Computed values

(Na, Sc) co-doped layered hexagonal ZnO with 4.17% Na and 4.17% Sc on the cation sites, layers held flat, relaxed lattice parameters and positions (zero stress), one Zn₄₄Na₂Sc₂O₄₈ SQS, no configurational averaging / LDA (remark: not checked against measurements) / energy relative to the wurtzite phase: 92.8 meV per formula unit
sinoite (disilicon dinitride oxide), boron dopant on a silicon site (B_Si), defect charge of -1 / r²SCAN / Bader charge of O (one atom 1.5 Å from the defect's centre): -1.62 e / Bader charge of N (mean over 3 atoms 1.6 Å from the defect's centre): -2.26 e / Bader charge of Si (one atom 2.8 Å from the defect's centre): 3.12 e / Bader charge of Si (mean over 4 atoms 2.9 Å from the defect's centre): 3.12 e / Bader charge of Si (mean over 2 atoms 3.0 Å from the defect's centre): 3.12 e / Bader charge of N (one atom 3.2 Å from the defect's centre): -2.31 e
capacitor at V = 0 (film: wurtzite Al₀.₇₅Sc₀.₂₅N (0001), both electrodes: ZrN (111) with Zr termination), thickness = 8 cation planes, lower-concentration cation in ordered zigzag chains, misfit strain applied to the rock-salt ZrN electrodes, abrupt interfaces and a single domain assumed / HSE06 band edges on the r2SCAN+rVV10 line-up (remark: this method missed its lab check; a band edge is near the Fermi level in r2SCAN+rVV10, so carriers may spill into the film) / electron barrier (interface that the polarization points away from): 0.59 eV / electron barrier (interface that the polarization points toward): 1.80 eV / hole barrier (interface that the polarization points away from): 4.57 eV / hole barrier (interface that the polarization points toward): 3.36 eV
clean copper (111) surface, reaction Si(nPr)Cl3 → Si(nPr)Cl2* + Cl* (Si(nPr)Cl3 = trichloro(propyl)silane), 0.88 nm² slab cell, gas phase at 10 Pa / transition-state theory on rev-vdW-DF2//r2SCAN+rVV10 (remark: this method missed its lab check on sticking probabilities; the product can fall back, so it assumes a further step that takes 1 s) / log10 of the net rate per site in s⁻¹, ignoring competing reactions (150 °C): -5.1 / log10 of the net rate per site in s⁻¹, ignoring competing reactions (250 °C): -4.3 / log10 of the net rate per site in s⁻¹, ignoring competing reactions (350 °C): -4.7 / log10 of the net rate per site in s⁻¹, ignoring competing reactions (450 °C): -5.7